DFT results

| compound | symmetry | case | experiment | theory | result |
|---|---|---|---|---|---|
| B-Ta2O5 | - | point defect N_{O} (site 1 of 3), 10% N substitution | - | r²SCAN | lattice constant a 13.01 Å; unit-cell parameter b 4.878 Å; cell length c 5.549 Å; average distance from the impurity site to the 2 nearest atoms 1.986 Å; relative variation of the volume per atom 1.660 % |
| Pt | Fm-3m | - | a = 3.92 Å (cubic) | GGA-PBEsol | lattice constant a 3.916 Å |
| YScInN3 | P-3m1 | O substituting for N (next to 3 In and 3 Sc), 1 in 18 | - | GGA-PBEsol | lattice constant a 3.313 Å; cell length c 15.97 Å; average distance from the impurity site to the 6 nearest atoms 2.368 Å; relative variation of the volume per atom -0.114 % |
| Ge2PbC3 | P3m1 | - | - | GGA-PBEsol | lattice constant a 2.977 Å; cell length c 11.11 Å |
| ScInO3 | R3c | - | - | GGA-PBE | lattice constant a 5.459 Å; cell length c 14.62 Å |
| Na2CoGaO4 | C2/m | N substituting for O (next to 2 Co and 1 Ga), 1 in 16 | - | GGA-PBEsol | lattice constant a 10.64 Å; unit-cell parameter b 2.940 Å; cell length c 5.088 Å; average distance from the impurity site to the 3 nearest atoms 1.892 Å; relative variation of the volume per atom 0.460 % |
| edgarbaileyite (Hg6Si2O7) | - | point defect Zn_{Hg} (site 2 of 2), 1 out of 12 | - | GGA-PBEsol | lattice constant a 11.74 Å; cell length c 6.022 Å; mean separation between the doped site and its nearest neighbour (NN) 1.926 Å; relative variation of the volume per atom -0.491 % |
| Hf4CN | Cmmm | - | - | r²SCAN | lattice constant a 7.562 Å; unit-cell parameter b 7.578 Å; cell length c 3.292 Å |
| ordered PtGe0.375Si0.625 | Pm | - | - | r²SCAN | lattice constant a 5.663 Å; unit-cell parameter b 7.302 Å; cell length c 6.037 Å |
| Bi2O2S | P-3m1 | - | - | GGA-PBEsol | lattice constant a 3.941 Å; cell length c 6.761 Å |
| chalcopyrite MgSiP2 | I-42d | point defect In_{Si}, 10% In substitution | - | GGA-PBE | lattice constant a 5.760 Å; cell length c 10.41 Å; average distance from the impurity site to the 4 nearest atoms 2.538 Å; relative variation of the volume per atom 1.992 % |
| Ni2CoRuSi8 | Cmmm | point defect Cu_{Ni}, 1 out of 4 | - | GGA-PBE | lattice constant a 7.826 Å; unit-cell parameter b 10.91 Å; cell length c 3.885 Å; average distance from the impurity site to the 8 nearest atoms 2.419 Å; relative variation of the volume per atom 1.279 % |
| CuGaS2 | R-3m | Ge substituting for Ga, 1 in 7 | - | r²SCAN | lattice constant a 3.534 Å; cell length c 17.39 Å; average distance from the impurity site to the 6 nearest atoms 2.551 Å; relative variation of the volume per atom 0.468 % |
| ordered AlP0.5As0.5 | P3m1 | point defect Ge_{Al} (site 3 of 6), 1 out of 24 | - | r²SCAN | lattice constant a 3.941 Å; cell length c 19.42 Å; average distance from the impurity site to the 4 nearest atoms 2.476 Å; relative variation of the volume per atom 0.288 % |
| InPd5P | P4/mmm | - | a = 3.928, c = 6.917 Å (tetragonal) | r²SCAN | lattice constant a 3.954 Å; cell length c 6.968 Å |
| SnZnAg2O4 | P-3m1 | - | - | GGA-PBEsol | lattice constant a 3.199 Å; cell length c 12.55 Å |
| 2H-NbLiS2 | P63/mmc | point defect Br_{S}, 25% Br substitution | - | GGA-PBE | lattice constant a 3.371 Å; cell length c 13.67 Å; average distance from the impurity site to the 6 nearest atoms 2.836 Å; relative variation of the volume per atom 5.916 % |
| FeB-type TiSi | Pnma | Ta substituting for Ti, 12.5% Ta | - | GGA-PBE | lattice constant a 6.521 Å; unit-cell parameter b 3.660 Å; cell length c 5.016 Å; average distance from the impurity site to the 7 nearest atoms 2.649 Å; relative variation of the volume per atom 0.258 % |
| ordered InSe0.5S0.5 | P-6m2 | - | - | PBE+D3(BJ) | lattice constant a 3.956 Å; cell length c 16.36 Å |
| delta-MoN | P63mc | In substituting for Mo (site 1 of 2), 1 in 16 | - | LDA | lattice constant a 5.694 Å; cell length c 5.618 Å; average distance from the impurity site to the 6 nearest atoms 2.277 Å; relative variation of the volume per atom 1.671 % |
| Al3PSb2 | I-4m2 | point defect Ge_{P}, 1 out of 5 | - | GGA-PBEsol | lattice constant a 4.213 Å; cell length c 17.79 Å; average distance from the impurity site to the 4 nearest atoms 2.516 Å; relative variation of the volume per atom 0.913 % |
| Ga8As7Sb | Cm | - | - | GGA-PBEsol | lattice constant a 7.033 Å; unit-cell parameter b 4.062 Å; cell length c 26.69 Å |
| Bi2Pt | P31m | point defect Sb_{Bi} (site 1 of 3), 1 out of 18 | - | GGA-PBE | lattice constant a 6.691 Å; cell length c 6.250 Å; average distance from the impurity site to the 3 nearest atoms 2.664 Å; relative variation of the volume per atom -0.605 % |
| LaAuO2 | P63/mmc | point defect Hg_{La}, 1 out of 8 | - | GGA-PBEsol | lattice constant a 3.828 Å; cell length c 11.81 Å; average distance from the impurity site to the 6 nearest atoms 2.417 Å; relative variation of the volume per atom -0.867 % |
| NiCoFe2B4 | Pm | - | - | GGA-PBEsol | lattice constant a 3.940 Å; unit-cell parameter b 2.986 Å; cell length c 5.208 Å; β (conventional cell) 90.85 ° |
| In3Ga5Sb8 | Pm | Al substituting for Ga (site 4 of 5), 1 in 10 | - | GGA-PBE | lattice constant a 7.835 Å; unit-cell parameter b 4.504 Å; cell length c 14.94 Å; average distance from the impurity site to the 4 nearest atoms 2.745 Å; relative variation of the volume per atom -0.002 % |
| ordered Mg0.5Zn0.5O | P3m1 | point defect Ga_{Zn} (site 2 of 3), 1 out of 9 | - | GGA-PBE | lattice constant a 3.304 Å; cell length c 15.69 Å; average distance from the impurity site to the 4 nearest atoms 1.919 Å; relative variation of the volume per atom 0.672 % |
| ordered Ge0.5Si4.5C | Cm | point defect In_{Si} (site 4 of 9), 1 out of 18 | - | r²SCAN | lattice constant a 19.18 Å; unit-cell parameter b 3.563 Å; cell length c 6.315 Å; mean separation between the doped site and its nearest neighbour (NN) 2.175 Å; relative variation of the volume per atom 2.204 % |
| ordered Pd2Ge0.5Si0.5 | P-6 | - | - | GGA-PBEsol | lattice constant a 6.563 Å; cell length c 6.917 Å |
| ordered Ge1.5Si1.5N4 | R3 | - | - | GGA-PBE | lattice constant a 9.445 Å; cell length c 5.800 Å |
| Zn3PbSn2As6 | P-4m2 | - | - | GGA-PBE | lattice constant a 4.251 Å; cell length c 17.78 Å; crystallographic density D_x 5.635 g/cm³; mean NN distance 2.544 Å; average distance from As to its 4 nearest neighbors 2.595 Å |
| Hf4C3N | R-3m | - | - | GGA-PBE | lattice constant a 3.272 Å; cell length c 31.99 Å; crystallographic density D_x 12.83 g/cm³; mean NN distance 2.286 Å; minimum interatomic distance 2.261 Å |